{"compound": "KYMo₂O₈", "space_group": "Pbcn, #60", "method": "DFT (r2SCAN)", "Vzz(K) [×10²¹ V/m²]": 1.37, "potassium electric field gradient (EFG) asymmetry parameter": 0.54, "size of the K NMR quadrupolar coupling CQ [MHz]": 2.00, "maximum potassium nuclear quadrupole resonance (NQR) frequency [MHz]": 1.04, "Vzz(Y) [×10²¹ V/m²]": -5.69, "yttrium electric field gradient (EFG) asymmetry parameter": 0.62}
{"compound": "Rb₃NaAg₂H₆", "space_group": "P3̄m1, #164", "method": "DFT (r2SCAN)", "mh (∥ ab) [m0]": 1.1, "c-axis hole effective mass [m0]": 7.3}
{"compound": "Y₅Zr₄Co₄", "space_group": "I4/m, #87", "method": "DFT (r2SCAN)", "Vzz(Zr) [×10²¹ V/m²]": 4.37, "zirconium electric field gradient (EFG) asymmetry parameter": 0.40, "size of the Zr NMR quadrupolar coupling CQ [MHz]": 18.6, "maximum zirconium nuclear quadrupole resonance (NQR) frequency [MHz]": 5.42, "Vzz(Co) [×10²¹ V/m²]": -3.18, "cobalt electric field gradient (EFG) asymmetry parameter": 0.08}
{"compound": "AsP₂", "space_group": "C2/m, #12", "method": "r2SCAN+rVV10", "plasma frequency [eV]": 3.41, "rms electron group velocity at EF [×10⁵ m/s]": 9.77, "ρ0λ product [×10⁻¹⁶ Ω m²]": 41.8, "smallest principal plasma frequency [eV]": 0.46, "ωp,max [eV]": 5.81, "resistivity scaling figure of merit ρλ for the best axis [×10⁻¹⁶ Ω m²]": 14.5}
{"compound": "CeCrBO₅", "space_group": "C2/c, #15", "method": "hybrid DFT (HSE06)", "size of the largest magnetic moment inside any chromium atomic sphere [μ_B]": 2.30}
{"compound": "Zr₆PdAl₂", "space_group": "P6̄2m, #189", "method": "DFT (r2SCAN)", "remark": "metallic, and in good metals electrons carry most of the heat", "B/G": 2.01, "P-wave velocity VP [km s⁻¹]": 5.43, "transverse elastic wave velocity vt [km s⁻¹]": 2.97, "Debye sound velocity vD [km s⁻¹]": 3.31, "θD [K]": 358, "minimum phonon thermal conductivity [W/m-K]": 0.83}
{"compound": "ScRe2O6", "space_group": "P21/c", "method": "DFT (r2SCAN)", "11 component of the elastic stiffness tensor in Voigt notation [GPa]": 397, "12 component of the elastic stiffness tensor in Voigt notation [GPa]": 173, "13 component of the elastic stiffness tensor in Voigt notation [GPa]": 156, "22 component of the elastic stiffness tensor in Voigt notation [GPa]": 323, "23 component of the elastic stiffness tensor in Voigt notation [GPa]": 231, "33 component of the elastic stiffness tensor in Voigt notation [GPa]": 432}
{"compound": "CrF₃", "space_group": "Pnma, #62", "method": "r2SCAN+U", "E_above_hull [meV atom⁻¹]": 5, "crystal density [g/cm3]": 3.79, "expt.": "CrF3 (R-3c): density 3.78 g/cm³"}
{"compound": "C₁₀H₁₁NO₂", "space_group": "P2₁, #4", "method": "r2SCAN+rVV10", "44 component of the elastic stiffness tensor in Voigt notation [GPa]": 6.9, "55 component of the elastic stiffness tensor in Voigt notation [GPa]": 9.6, "66 component of the elastic stiffness tensor in Voigt notation [GPa]": 8.8, "15 component of the elastic stiffness tensor in Voigt notation [GPa]": -1.0, "25 component of the elastic stiffness tensor in Voigt notation [GPa]": -0.7, "35 component of the elastic stiffness tensor in Voigt notation [GPa]": 1.3}
{"compound": "SrMg₁₄CoO₁₆", "space_group": "Pmmm, #47", "method": "r2SCAN+U", "magnetic moment per atom [Bohr magnetons per atom]": 0.00}
{"compound": "Mn₃FeRh₂As₃", "space_group": "Amm2, #38", "method": "r2SCAN with spin–orbit coupling", "magnetocrystalline anisotropy constant [MJ/m³]": 1.06, "anisotropy energy E_ani [meV per magnetic atom]": 0.22, "magnetocrystalline anisotropy field μ₀H_A [T]": 3.3, "magnetic hardness parameter κ": 1.42, "BH_max limit [kJ/m³]": 132, "spin-only saturation magnetization μ₀M_s [T]": 0.81}
{"compound": "Yb4Ni6Al23", "space_group": "C2/m", "method": "DFT (r2SCAN)", "Yb 5d partial density of states at the Fermi level per eV per Yb atom": 0.34, "Yb 4f partial density of states at the Fermi level per eV per Yb atom": 0.83, "Ni 3d partial density of states at the Fermi level per eV per Ni atom": 0.15, "Al 3p partial density of states at the Fermi level per eV per Al atom": 0.15}
{"compound": "La4Co7Ge6", "space_group": "Im-3m", "method": "DFT (r2SCAN)", "minimum cobalt–germanium bond distance d_min [Å]": 2.50, "minimum lanthanum–cobalt bond distance d_min [Å]": 3.00}
{"compound": "Tl₂(OH)Br", "space_group": "P2₁/m, #11", "method": "r2SCAN+rVV10", "V/N [A^3/atom]": 22.2}
{"compound": "Y₆Mg₅Ag", "space_group": "Cmmm, #65", "method": "DFT (r2SCAN)", "Vzz(Ag) [×10²¹ V/m²]": 1.57, "silver electric field gradient (EFG) asymmetry parameter": 0.80}
{"compound": "SrAu₂In₆", "space_group": "P4/mmm, #123", "method": "DFT (r2SCAN)", "interband ε2 at 3 eV": 7.6, "interband ε2 at 5 eV": 2.3}